Simulation summary

At the r2SCAN+D3(BJ) level, InSbSe4 (space group P-1) (remark: doubtful: it includes the strain energy of another functional's geometry) shows a formation energy of -0.3 eV per atom.
According to r2SCAN+D3(BJ), C12H4N2Se2 (space group P-1) (using the C12H4N2S2 cell parameters) has a nearest-neighbor distance averaged over all atoms of 1.262 Å and an avg. NN distance at the Se site (2 neighbors) of 1.847 Å.
At the r2SCAN level, Pd9CuSn2 (space group P4/mmm) (+2% [110] uniaxial strain, lateral dimensions fixed) shows a nearest-neighbor distance averaged over all atoms of 2.774 Å, a smallest first-neighbour distance of tin of 2.805 Å and a longest Sn bond length in the first coordination shell of 2.878 Å.
According to MS0, LaPd2Al2 (space group P4/nmm) (remark: doubtful: it includes the strain energy of another functional's geometry) has a formation energy of -1.0 eV per atom.
At the PET-OMat-S (machine-learned potential) level, Ca2Ti2As2OCl2 (space group I4/mmm) ((001) in-plane biaxial strain of +1.5%) shows a strain-induced change in total energy of 4.828 meV per atom and a mean in-plane stress σ∥ (positive = tensile) of 2.572 GPa.
At the PBEsol level, LuAuPd4 (space group F-43m) shows a Hill shear modulus of 65.88 GPa, an isotropic Young's modulus in the Voigt–Reuss–Hill (VRH) scheme of 174.4 GPa, a C11 of 237.8 GPa, a C12 of 128.0 GPa, a C44 of 74.43 GPa and a Poisson's ratio (Hill) of 0.323.
According to PBEsol, CdSiF6 (space group R-3) has a formation energy of -2.8 eV per atom.
At the RS-DDH level, ordered Cs2CaCl2I0.5Br1.5 (space group Amm2) (uniaxial [010] strain of +0.5%) shows a computed Eg^dir of 6.860 eV.
At the PET-MAD-S 1.6 (machine-learned potential) level, Li6MoO6 (space group R-3) shows a Hill shear modulus of 46.75 GPa, an isotropic Young's modulus in the Voigt–Reuss–Hill (VRH) scheme of 116.1 GPa, a C11 of 157.2 GPa, a C12 of 48.86 GPa, a C13 of 38.07 GPa and a C33 of 119.3 GPa.
At the r2SCAN level, V3Mo2 (space group R-3m) (-1.5% uniaxial strain along [11-20]) shows a DOS within ~0.2 eV of EF of 0.779 states/eV per atom, a strain-induced change in total energy of 1.651 meV per atom and a σ (uniaxial, tension positive) of -2.776 GPa.
At the PBEsol+SOC level, Ti2TaV3C4 (space group P-3m1) (at 16 GPa) shows a magnetic moment per atom of 0.2 μB per atom.
At the DD-r2SCANH level, Na2ScSbSe4 (space group P2/m) shows a computed band-gap energy of 2.0 eV.
According to LDA, AgZnSeH (space group R-3m) has a computed band-gap energy of 0.7 eV.
At the r2SCAN level, MgLa2CoCu (space group P4/mmm) (using the MgLa2CoAg cell parameters) shows a DOS within ~0.2 eV of EF of 0.618 states/eV per atom and a highest spin moment of any atom of 0.000 Bohr magnetons.
According to PBEsol, CoNiInSb (space group Pmma) has a bulk modulus of 126 GPa.
At the PET-OMat-S (machine-learned potential) level, MgZrPdCd (space group F-43m) shows a Hill shear modulus of 31.06 GPa, an isotropic Young's modulus in the Voigt–Reuss–Hill (VRH) scheme of 84.01 GPa, a C11 of 117.4 GPa, a C12 of 83.61 GPa, a C44 of 46.62 GPa and a Poisson's ratio (Hill) of 0.352.